## bare Cu(111), surface Cu atom (bonded to 9 Cu, and to W of the adsorbate; 0.1 Å below the adsorbate-free surface's top heavy atom) beside reacted WO2Cl2 (split into ClO2W (on Cu) and Cl (on Cu)), coverage 1.14 per nm²
PBEsol ΔSCF on r²SCAN+rVV10 geometries results
remark: its lab check passed, but had no case like this; other products may be lower
Cu 2p3/2 BE (vs. E_F, one-point calibration to experiment): 933.09 eV
ΔBE(Cu 2p3/2) vs. the substrate peak: 0.28 eV